{"compound": "amorphous Ti48Al12O40", "system": "melt-quenched", "method": "GGA-PBEsol", "remark": "a learned potential made the glass", "minimum Al–Al pair distance r_min [angstrom]": 2.49, "d_min(Al–O) [angstrom]": 1.79, "d_min(Al–Ti) [angstrom]": 2.51, "minimum O–O pair distance r_min [angstrom]": 2.37, "d_min(O–Ti) [angstrom]": 1.83, "minimum Ti–Ti pair distance r_min [angstrom]": 2.54}